When Ag(111) deposited on Si₂N₂O(010) is calculated with r2SCAN+rVV10 with HSE06 band edges (remark: this method failed a lab check: a barrier's change between two metals on one substrate), the n-type SBH is 4.31 eV and the p-type SBH is 2.34 eV.